DFT results

We ran PBEsol on CN4Si2 in Aea2 (remark: without LO-TO splitting) and found that its top optical phonon is 2307 cm⁻¹.
We ran HSE06 on Ba2CaSi6 in R-3 and found that its calculated band gap is 0.00 eV.
When AlPt in P4/mmm is calculated with r2SCAN, the volume is 14.4 Å³ per atom.
We ran SCAN+rVV10 on O4SSb4Se in Pm and found that its hole mass (harmonic mean over directions) is 0.784 m_e.
When HIOSr in P63mc is calculated with optB88-vdW, the volume is 22.8 Å³ per atom.
We ran r2SCAN on F4H2KRb in I422 (P = 8 GPa) and found that its lowest optical phonon at the zone centre (negative if imaginary) is 42.08 cm⁻¹, its mean electronic relative permittivity is 2.036, its long-wavelength refractive index (mean over directions) is 1.427 and its birefringence (extraordinary less ordinary index) is -0.017.
We ran PBEsol on Zr3In in Pmmm and found that its calculated band gap is 0.00 eV.
We ran PBEsol on Fe2Gd2Mn in Immm and found that its bulk modulus is 108 GPa.
We ran B1WC on CuGa3Bi2Te2 in P-4m2 (remark: doubtful: the run may have ended in a false, metastable or unconverged electronic or spin state) and found that its calculated smallest direct gap is 0.429 eV.
When K4O6SSe in P3m1 (biaxially strained by -2% in the (0001) plane) is calculated with PBEsol, the lowest optical phonon at the zone centre (negative if imaginary) is -72.42 cm⁻¹, the mean electronic relative permittivity is 2.620, the long-wavelength refractive index (mean over directions) is 1.619 and the birefringence (extraordinary less ordinary index) is -0.044.
When Al5P4Sb in Cm is calculated with optB86b-vdW, the calculated band gap is 0.70 eV.
We ran PBEsol on Ir2LaZr2 in I4/mmm and found that its lowest optical phonon at the zone centre (negative if imaginary) is 75.17 cm⁻¹.
When Zr3ScCd4 in I4mm is calculated with r2SCAN+SOC, the volume is 22.0 Å³ per atom.
When AlIn2Ti3 in P4/mmm is calculated with HSEsol, the calculated band gap is 0.00 eV.
We ran SCAN on AlLaS6Sb2 in R3m and found that its calculated band gap is 1.17 eV.
When V6GeSn in Pm-3 is calculated with PBEsol, the volume is 13.9 Å³ per atom.
When In3Pd2 in P-3m1 (uniaxial strain ε = -1.2% along [0001]) is calculated with BLYP, the volume is 22.8 Å³ per atom.
When Mg2O4Si in Fd-3m (biaxially strained by +3% in the (110) plane) is calculated with r2SCAN, the lowest optical phonon at the zone centre (negative if imaginary) is 179.8 cm⁻¹, the mean electronic relative permittivity is 2.926 and the long-wavelength refractive index (mean over directions) is 1.711. As measured, unstrained Mg2O4Si (forsterite, Pnma) has a refractive index of 1.63 (at 589 nm, single listed value).
We ran PBEsol on InGa6P5As2 in R3m and found that its calculated smallest direct gap is 0.388 eV.
We ran AM05 on AuCdNaS2Se2Si in P1 (cell parameters taken from NaAgCdSiS2Se2) and found that its calculated smallest direct gap is 1.701 eV.
We ran PET-OMat-S (machine-learned potential) on In3O4V in Imm2 and found that its volume is 20.4 Å³ per atom.
We ran PBEsol on PbPd7 in I4/mmm and found that its bulk modulus is 181 GPa.
When AgBiO2 in C2/m is calculated with mBEEF, the calculated band gap is 1.87 eV.
When SSc2Se2 in C2/m is calculated with DD-RSH-CAM, the calculated smallest direct gap is 2.578 eV.